β-Ga2O3, complex formed by a F-on-O substitution and a Zn-on-Ga substitution, charge +1, spin 1/2, on the Ga site with 4 O at a mean 1.84 Å and the O site with 3 Ga at a mean 1.91 Å, about C1 symmetry, nucleus: Ga with 4 O at 1.82 to 1.90 Å, 1.9 Å from the atom with the most spin by r2SCAN on HSE06 geometries -> nuclear quadrupole coupling constant (NQCC) of gallium-69 27.0 MHz, atomic spin population (Voronoi partitioning) -0.005 electrons